Calculated properties

According to r²SCAN+rVV10, the reaction Si-H + H2S → Si-SH + H2 of one molecule with one Si-H bond in hydrogenated amorphous silicon carbonitride (SiCN:H) with 39% H (modelled as Si36N22C28H54) (at one 1.5 Å bond picked as typical, with the attacked Si bonded to 1 H, 1 N and 2 C, and the leaving H to 1 Si, in the product) (remark: the glass is a bond-switching model) has a Bader charge of the attacked Si of 2.76 e and a Bader charge of the molecule's S of -0.69 e.